CuCdBeGaTe4 (I-4, No. 82) / r²SCAN+rVV10 / net magnetic moment: 0.00 μB/atom
AuIn5Te8 (P-42m, No. 111) / r²SCAN+rVV10 / net magnetic moment: 0.00 μB/atom
Tm2PdSi3 (P6/mmm, No. 191) / r2SCAN (remark: 4f moments left out) / net magnetic moment: 0.00 μB/atom
Sr3W2O9 (C2/c, No. 15) / r²SCANh / net magnetic moment: 0.00 μB/atom